Calculated properties

According to PBEsol on HSE06 geometries, an O vacancy (charge 0; 3.5 Å into the amorphous HfO2 from the SiO2/HfO2 interface nearest the channel's upper face; nearest its centre are Hf at 2.0 Å, Hf at 2.1 Å and O at 2.1 Å) in a stack of (110) silicon with HfO2 over an interlayer of SiO2 (remark: atoms' shifts narrowly missed their lab check; one small model of the interface) has an initial-state O 1s core-level shift (CLS) in binding energy due to the defect for a single atom at 2.9 Å from its centre (lower in value of 2 inequivalent sites there) of -0.08 eV, an initial-state contribution to the defect-induced O 1s binding-energy shift ΔEB of an individual atom 2.9 Å from the defect center (algebraically higher of 2 distinct shifts at that distance) of -0.02 eV, an O 1s ΔBE due to the defect (initial state, single atom, r = 3.0 Å from the defect centre) of -0.05 eV, a defect-induced O 1s core-level binding energy shift (initial-state approximation, mean of 2 atoms at 3.1 Å from the defect centre) of 0.01 eV, a Hf 4f ΔBE due to the defect (initial state, single atom, r = 3.3 Å from the defect centre) of -0.01 eV and an O 1s ΔBE due to the defect (initial state, single atom, r = 3.3 Å from the defect centre) of -0.03 eV.
According to r²SCAN, a Ga atom (bonded to 4 O; 2.22 Å from the defect) at interstitial H (charge -1; as a hydroxyl; nearest metals Ga at 2.2 Å, Ga at 2.4 Å, In at 2.7 Å, In at 3.0 Å and Ga at 3.2 Å) in amorphous In-Ga oxide (In:Ga = 1:5) (remark: not checked against measurements; a learned potential made the glass; metals trap two of the electrons, and in HSE06 such forms are almost never as stable as charge +1; includes a lasting rearrangement of the glass; without the cell's charged background, about 0.2 eV higher per unit of positive charge; with the core hole its sign may differ) has an initial-state ΔBE(Ga 1s) vs. the Ga mean in the defect-free film of 0.19 eV and an initial-state chemical shift of the Ga 1s XPS binding energy from the same atom's defect-free value of -0.16 eV.
At the HSE06 on r²SCAN geometries level, an O atom (bonded to 1 In and 3 Zn; 3.42 Å from the defect) at an O vacancy with two H 4.1 and 4.2 Å away (charge 0; as two H on metals; the missing O was bonded to 4 In; the metals nearest to the vacant site are In at 2.3 Å, In at 2.6 Å, In at 2.6 Å, In at 2.8 Å and Zn at 3.0 Å) in a-In-Zn-O (cation ratio In:Zn = 1:2) (remark: such values missed their lab check; a learned potential made the glass) shows a ¹⁷O quadrupolar coupling constant C_Q of 1.77 MHz.
According to r²SCAN+rVV10, an S atom (bonded to H and C, and to Hf of the surface; donating an H bond to O) of intact adsorbed BuSH on clean monoclinic HfO2(-111) surface (coverage 0.76 per nm²) has a length of the S–H bond of 1.38 Å, a length of the S–C bond of 1.82 Å, a bond length between adsorbate S and surface Hf of 2.78 Å, a H-to-acceptor separation in the H bond donated to oxygen of 1.87 Å and a height above the topmost non-hydrogen atom of the adsorbate-free surface of 1.6 Å.
At the r²SCAN+rVV10//rev-vdW-DF2 level, the reaction Si2Cl6* → 2 SiCl3* on Si-terminated PtSi(011) (axes b < a < c) precovered with 3.8 CH2CHCH2 per nm² (1.58 nm² cell) (remark: the same calculation in rev-vdW-DF2 missed its lab check on clean surfaces' barriers; the barrier may be too low, as DFT didn't follow the whole path; DFT didn't follow the whole path) shows an activation barrier relative to the adsorbed reactant of 1.50 eV and an apparent activation barrier, referenced to the gas-phase reactant of 0.83 eV.
At the rev-vdW-DF2//r²SCAN+rVV10 level, the reaction O-H* + In(acac)3 → O-In(acac)2* + Hacac (first ligand exchange) on hydroxylated β-Ga2O3(010) with a terminal-OH coverage of 5.8 per nm² and a bridging-OH coverage of 5.8 per nm² (1.37 nm² cell) (remark: not checked against measurements) shows a reaction energy with both reactants and products at infinite separation of -0.76 eV, an energy of reaction from isolated reactants to isolated products, at the best site identified of -0.98 eV, a ΔE_rxn from the separated reactants to the adsorbed products, prior to desorption of -1.32 eV and an E_des of the gaseous product of 0.56 eV.
According to a mean-field microkinetic model on rev-vdW-DF2 (worse than guessing on published processes), thermal ALD of NiSi on Ni/Si-terminated NiSi(010) (axes b < a < c) from Ni(iPr-amd)2, then Si2H6 (doses: 10 Pa for 2 s then 100 Pa for 10 s, with 5 s purges, iPr-amd: N,N'-diisopropylacetamidinate) (remark: this model missed its lab check; growth from the precursor alone may be false; the precursor already loosens a ligand as it lands; the model has no sink for the precursor's carbon, so any that stays limits growth; saturation is unsure, as dense layers rebuild the surface; no growth of NiSi, with solid Si3N4 favoured; that may be false, as this functional puts deposition too far uphill) has a net growth per cycle of nickel at a deposition temperature of 300 °C of 0.00 atoms/nm² and a net growth per cycle of silicon at a deposition temperature of 300 °C of 0.00 atoms/nm².
At the RPBE ΔSCF on r²SCAN+rVV10 geometries level, an F atom (in CF; bonded to C) of reacted CF2 (split into CF (on Si and Ti) and F (on Ti)) on clean C54-TiSi2(001) slab (coverage 0.64 per nm²) (remark: its lab check passed, but had no case like this; the thin slab distorts; the surface is metastable, as it has a lower form; other products may be lower) shows a F 1s binding energy (referenced to the Fermi level, calibrated to one measured line) of 685.43 eV.
At the LC-ωPBE-D3(BJ)/SMD//B3LYP-D4 level, the aqueous reaction SiH2F(SiH3) + S(O)2(OH)(OOH) → SiH2F(OSiH3) + H2SO4 (undissociated molecules at 1 mol/L in pure water, no explicit solvent) (remark: checked against only a few measurements) shows a free energy of reaction ΔGr (T = 25 °C) of -549.5 kJ/mol.
According to rev-vdW-DF2, the band of the bend of OH bonded to Hf and Si (one mode per cell) at the reacting site after the step Hf-O-H* + Ti(OMe)4 → Hf-O-Ti(OMe)3* + MeOH (earlier: HfCl4 binds at O-H and loses Cl as HCl, then H2O replaces the grafted group's Cl with OH, releasing HCl (three times)) on α-cristobalite SiO2(101) with a single-silanol density of 4.9 nm⁻² (1.6 nm² cell) (remark: not checked against measurements; the product may have lower forms) has an infrared band strength per cell for out-of-plane polarisation of 0.5 km/mol.
According to optB88-vdW//rev-vdW-DF2, the reaction MoO2(acac)2* → MoO2(acac)* + acac* on Mo(110) precovered with 24.0 B per nm² (1.75 nm² cell, acac: acetylacetonate) (remark: the same calculation in rev-vdW-DF2 missed its lab check on clean surfaces' barriers; a ligand has nearly left the adsorbed molecule; the search may have missed a lower arrangement of the layer; the saddle is mainly another motion than the bond's breaking) has an activation barrier relative to the adsorbed reactant of 1.21 eV.
According to r²SCAN+rVV10, the reaction Si-O + H2S → Si-SH + H-O of one molecule with one Si-O bond in HfSiO4 with an amorphous structure (at one 1.66 Å bond picked as typical, with the attacked Si bonded to 4 O, and the leaving O to 1 Si and 2 Hf at angles of 100° and 101° to the bond, in the product) (remark: a learned potential made the glass; other bonds change too) has a distance of the departing oxygen atom from the attacked silicon atom of 2.95 Å, a distance between the attacked Si and the S of the molecule of 2.12 Å, a distance of the transferred hydrogen atom from the molecule's sulfur atom of 2.36 Å and a distance between the leaving O and the transferred H of 0.97 Å.
According to dielectric-dependent r²SCAN hybrid on r²SCAN geometries, O_C at a 60-degree perfect dislocation in cubic C (Fd-3m) (Burgers vector 1/2⟨110⟩, line along ⟨110⟩, glide plane (111), core structure: glide set, with a 5/7 ring and its core atoms paired along the line, one defect per 10.1 Å of line) (remark: the same calculation in r2SCAN missed its lab check in Si) has a defect–dislocation interaction energy at defect charge q = 0, with attraction counted as positive of 4.51 eV.
At the LAK on r²SCAN geometries level, an O atom (bonded to 1 In and 3 Zn; 2.60 Å from the defect) at two interstitial H from a split H2 (charge 0; as one H on metal and a hydroxyl; the metals nearest to either H are Zn at 1.7 Å, Zn at 1.8 Å, Zn at 2.2 Å, In at 2.6 Å and In at 2.8 Å) in amorphous In-Ga-Zn oxide (In:Ga:Zn = 2:1:3) (remark: such values missed their lab check; a learned potential made the glass) shows a ¹⁷O quadrupolar coupling constant C_Q of -2.11 MHz.
At the HSE level, the Zn-vacancy pair (Zn(Ga)–V(As)) in ZB GaAs (charge -1, spin 1/2, about Cs symmetry, nucleus: Ga with 4 As at 2.45 to 2.46 Å, 4.14 Å from the atom with the most spin, mean of 2 alike) (remark: this charge is never the stable one) shows a N↑ − N↓ in the atom's Voronoi cell of 0.028 electrons, a site-projected net spin of s character (PAW sphere) of 0.009 electrons, a l = 1 component of the spin population in the atom's PAW sphere of 0.012 electrons and a d-orbital spin population in the atom's PAW sphere of 0.003 electrons.
According to HSE, an interstitial Zn atom (Zn(i)) in hexagonal La2O3 (P-3m1) (remark: r2SCAN misplaces the host's 4f levels; a lower state may be missing; the host's gap may be too narrow; this method missed its lab check) has a (3-/4-) charge transition level above the VBM of 4.86 eV and a (3-/4-) charge transition level below the CBM of 0.38 eV.
At the binary-encounter-Bethe (BEB) theory on G0W0 levels//ωB97X-D3(BJ) level, gaseous HfClBr2 (name: dibromochlorohafnium) (remark: not checked against measurements) shows a peak electron-impact total ionization cross section (TICS) of 16.3 Å² and an electron energy at the ionization cross section maximum of 62 eV.
According to r²SCAN, a Ga atom (bonded to 4 O at 1.85 to 1.89 Å) in amorphous Ga-Zn oxide (Ga:Zn = 2:1) (defect-free, quenched sample 8) (remark: such values missed their lab check; a learned potential made the glass) has a ⁷¹Ga quadrupolar coupling constant C_Q of 13.7 MHz and a ηQ of 0.39.
According to binary-encounter-Bethe (BEB) theory on G0W0 levels//ωB97X-D3(BJ), gaseous BF(OH) (name: fluoro(hydroxo)boron) (remark: not checked against measurements) has a Maxwellian EII rate coefficient at kT_e = 2 eV of 8.4e-17 m³/s, a Maxwellian EII rate coefficient at kT_e = 3 eV of 6.5e-16 m³/s, a Maxwellian EII rate coefficient at kT_e = 5 eV of 4.4e-15 m³/s and a Maxwellian EII rate coefficient at kT_e = 10 eV of 2.6e-14 m³/s.
At the r²SCAN+rVV10 on rescaled r²SCAN geometries level, vacancy-trapped fluorine in cubic Pd (Fm-3m) (vacancies in equilibrium, under 1 bar of F2, if no compound forms) (remark: not checked against measurements; run without spin, though r2SCAN would give the crystal moments; beyond the dilute limit, so only a formal value) shows a log10 of the fluorine solubility (atoms per host atom) at 100 °C of -0.2, a log10 of the fluorine solubility (atoms per host atom) at 400 °C of -0.9 and a log10 of the fluorine solubility (atoms per host atom) at 800 °C of -1.2.
At the r²SCAN+rVV10//rev-vdW-DF2 level, HCO adsorbed on Rh(211) precovered with 9.4 CO per nm² (1.07 nm² cell) (remark: the same calculation in rev-vdW-DF2 missed its lab check on clean surfaces; the slab's lower magnetic state isn't used) shows a ΔE_form with CH4, H2O and H2 gases as the energy reference of 1.74 eV and an E_ads − E_ads(clean surface), positive if weaker of 0.78 eV.
According to RPBE + harmonic transition-state theory on rescaled rev-vdW-DF2 geometries and vibrations, inward diffusion of O at the Pt(111) surface (the most weakly bound atom of an adsorbed layer of 4.2 O atoms/nm² (2 per cell), with the others left on the surface, from its most stable site on the surface to that up to 2.15 Å deep) (remark: not checked against measurements) has a log₁₀(k/s⁻¹) at 200 °C of -2.6, a log₁₀(k/s⁻¹) at 300 °C of 0.0 and a log₁₀(k/s⁻¹) at 400 °C of 1.9.
At the HSE06 on r²SCAN geometries level, substitutional Ge_(1−x)S_x (Fd-3m, x = 3.12%, [S] = 1.4×10²¹ cm⁻³) (periodic array of neutral dopants, at the undoped r2SCAN lattice, no spin-orbit coupling, conduction band edge taken at L) (remark: not checked against measurements; its carriers are neither clearly free nor bound) shows a height of the zone-center valley above the bottom of the conduction band in the pure host of -0.047 eV and an Ec(0.81 ΓX) − E_CBM in the undoped host of 0.323 eV.
According to (RPA+rSE)@PBEsol//r²SCAN+rVV10, the reaction O(surface) + H2S(g) → S(surface) + H2O(g) on bixbyite Y2O3(111), initially bare, in which S has replaced 3.1 O nm⁻² (1.94 nm² cell) (remark: not checked against measurements; rSE may overbind here) has a cumulative average reaction energy up to this coverage, starting from zero of 0.16 eV.